| Formula | Case | Theory | Remark | Nuclear quadrupole coupling constant C_Q of ⁶⁷Zn [MHz] |
|---|---|---|---|---|
| amorphous InGaZnO4 | Zn atom (bonded to 4 O; 3.36 Å from the defect) at an O vacancy holding two H (charge 0; as two H on metals; the missing O was bonded to 1 In and 2 Ga; nearest metals Ga at 2.0 Å, Ga at 2.0 Å, In at 2.4 Å, Zn at 2.9 Å and Zn at 3.0 Å) | LAK on r²SCAN geometries | such values missed their lab check; a learned potential made the glass | 22.0 |